Computed values

Compound	System	Method	Remark	Result
amorphous Ga-Zn-O with Ga:Zn = 2:1	O atom (bonded to 3 Ga; 3.79 Å from the defect) at interstitial H (charge +1; as a hydroxyl; nearest metals Ga at 2.3 Å, Ga at 2.4 Å, Ga at 2.6 Å, Zn at 2.6 Å and Zn at 3.0 Å)	HSE06 on r2SCAN geometries	such values missed their lab check; a learned potential made the glass	quadrupole coupling C_Q of ¹⁷O 6.03 MHz
amorphous Ga-Zn-O with Ga:Zn = 5:1	O atom (bonded to 2 Ga and 1 Zn; 3.99 Å from the defect) at interstitial H (charge -1; as a hydroxyl; nearest metals Ga at 2.3 Å, Ga at 2.5 Å, Ga at 2.6 Å, Zn at 2.7 Å and Ga at 2.9 Å)	r2SCAN	such values missed their lab check; a learned potential made the glass; metals trap two of the electrons	quadrupole coupling C_Q of ¹⁷O 4.67 MHz; field-gradient asymmetry η 0.69
amorphous In-Ga-Zn-O (In:Ga:Zn = 3:2:1)	O atom (bonded to 2 In and 1 Ga; 2.69 Å from the defect) at an O vacancy holding one H (charge +1; as H on metal; the missing O was bonded to 3 In; nearest metals In at 2.0 Å, In at 2.5 Å, In at 3.2 Å, In at 3.3 Å and Ga at 3.5 Å)	LAK on r2SCAN geometries	such values missed their lab check; a learned potential made the glass	quadrupole coupling C_Q of ¹⁷O 4.52 MHz
amorphous In-Ga-Zn oxide (In:Ga:Zn = 2:1:3)	O atom (bonded to 1 In, 1 Ga and 1 Zn at 1.81 to 2.12 Å), defect-free, quenched sample 5	HSE06 on r2SCAN geometries	such values missed their lab check; a learned potential made the glass	quadrupole coupling C_Q of ¹⁷O 4.54 MHz
amorphous In-Ga-O with In:Ga = 1:5	O atom (bonded to 3 Ga; 3.64 Å from the defect) at interstitial H (charge +1; as a hydroxyl; nearest metals Ga at 2.3 Å, Ga at 2.5 Å, Ga at 2.6 Å, Ga at 3.0 Å and Ga at 3.2 Å)	HSE06 on r2SCAN geometries	such values missed their lab check; a learned potential made the glass	quadrupole coupling C_Q of ¹⁷O 6.29 MHz
amorphous In-Ga-Zn-O (In:Ga:Zn = 2:3:1)	O atom (bonded to 3 In and 1 Zn; 3.40 Å from the defect) at interstitial H (charge -1; as H on metal; nearest metals In at 1.9 Å, In at 2.0 Å, Ga at 2.7 Å, In at 3.1 Å and Zn at 3.2 Å)	r2SCAN	such values missed their lab check; a learned potential made the glass; usually not the lowest form at this charge; includes a lasting rearrangement of the glass; the sign means little, as η is near 1	quadrupole coupling C_Q of ¹⁷O -2.00 MHz; field-gradient asymmetry η 0.90
amorphous In-Ga-O with In:Ga = 2:1	O atom (bonded to 3 In at 2.04 to 2.09 Å), quenched structure 8, no defects	HSE06 on r2SCAN geometries	such values missed their lab check; a learned potential made the glass	quadrupole coupling C_Q of ¹⁷O 5.57 MHz
amorphous Ga-Zn oxide (Ga:Zn = 1:1)	O atom (bonded to 2 Ga and 1 Zn; 3.17 Å from the defect) at an O vacancy holding one H (charge -1; as H on metal; the missing O was bonded to 2 Ga and 1 Zn; nearest metals Zn at 1.7 Å, Ga at 1.7 Å, Ga at 2.1 Å, Zn at 3.4 Å and Ga at 3.5 Å)	r2SCAN	such values missed their lab check; a learned potential made the glass; metals trap two of the electrons	quadrupole coupling C_Q of ¹⁷O 5.47 MHz; field-gradient asymmetry η 0.59
amorphous In-Zn oxide (In:Zn = 2:1)	O atom (bonded to 2 In and 2 Zn; 2.95 Å from the defect) at an O vacancy (charge +2; the missing O was bonded to 4 In and 1 Zn; nearest metals Zn at 2.3 Å, In at 2.4 Å, In at 2.4 Å, In at 2.5 Å and In at 2.8 Å)	HSE06 on r2SCAN geometries	such values missed their lab check; a learned potential made the glass; includes a lasting rearrangement of the glass; the sign means little, as η is near 1	quadrupole coupling C_Q of ¹⁷O -2.20 MHz